Simulation summary

At the GGA-PBEsol level, perovskite-type KTaO3 ((110) film at 0% biaxial strain, space group Pm-3m) (remark: not checked against measurements) shows a ΔE_strain relative to the unstrained structure of 0.0 meV per formula unit and an average biaxial stress (+ tensile, − compressive) of 0.0 GPa.
At the LDA level, perovskite-type LaLuO3 (coherently strained (111) film, biaxial ε_∥ = -2%, P21/c symmetry) (remark: not checked against measurements) shows a ΔE_strain relative to the unstrained structure of 37.1 meV per formula unit and an average biaxial stress (+ tensile, − compressive) of -4.8 GPa.
According to LDA, perovskite KNbO3 ((111) film at -2% biaxial strain, space group R3m) (remark: not checked against measurements) has a ΔE_strain relative to the unstrained structure of 50.0 meV per formula unit and an average biaxial stress (+ tensile, − compressive) of -6.7 GPa.
According to r2SCAN+rVV10, perovskite-type GdScO3 ((110)-oriented film under +2% biaxial strain, Pnma phase) (remark: not checked against measurements) has a ΔE_strain relative to the unstrained structure of 14.1 meV per formula unit and an average biaxial stress (+ tensile, − compressive) of 1.7 GPa.
According to r2SCAN+rVV10, perovskite-type NaTaO3 ((110)-oriented film under -2% biaxial strain, Pnma phase) (remark: not checked against measurements) has a ΔE_strain relative to the unstrained structure of 32.1 meV per formula unit and an average biaxial stress (+ tensile, − compressive) of -5.3 GPa.